First-principles data

1. MnCu14Sn [P4/mmm]: MACE-MPA-0 (machine-learned potential) lowest zone-center optical phonon frequency (negative if imaginary) 71.34 cm^-1
2. Ag6CdIn [P4/mmm, tetragonal]: HSE06 hybrid DFT (remark: doubtful: the cells may differ in a second way, such as a distortion that only some of them made, so their differences needn't come from the stated change) lowest zone-center optical phonon frequency (negative if imaginary) 75.46 cm^-1
3. ordered Mg0.5Cd0.5Zn2Rh4Si [I4/mmm, tetragonal]: GGA-PBEsol lowest zone-center optical phonon frequency (negative if imaginary) 58.74 cm^-1
4. MnCuNi2Al4 [P4/mmm, tetragonal]: GGA-PBEsol lowest zone-center optical phonon frequency (negative if imaginary) 139.1 cm^-1
5. MgIrNiGa [F-43m, cubic]: DFT-LDA lowest zone-center optical phonon frequency (negative if imaginary) 156.8 cm^-1
6. Sr2Si3O8 [C2/m]: MACE-MPA-0 (machine-learned potential) lowest zone-center optical phonon frequency (negative if imaginary) -105.6 cm^-1
7. BaAlGeH [P3m1, trigonal], uniaxial strain ∥ [0001]: +0.5%: GGA-PBEsol lowest zone-center optical phonon frequency (negative if imaginary) 108.6 cm^-1
8. VB4 [Immm, orthorhombic]: HSE06 hybrid DFT lowest zone-center optical phonon frequency (negative if imaginary) 418.8 cm^-1
9. HfIrFeB2 [I-4m2, tetragonal]: HSE06 hybrid DFT lowest zone-center optical phonon frequency (negative if imaginary) 134.9 cm^-1
10. Nb8Rh [I4/mmm]: MACE-MPA-0 (machine-learned potential) lowest zone-center optical phonon frequency (negative if imaginary) 100.7 cm^-1
11. CuRhNi2Al2 [Amm2, orthorhombic]: MACE-MPA-0 (machine-learned potential) lowest zone-center optical phonon frequency (negative if imaginary) 123.7 cm^-1
12. MgNiPtIn [P4/mmm, tetragonal]: SevenNet-0 (machine-learned potential) lowest zone-center optical phonon frequency (negative if imaginary) 45.11 cm^-1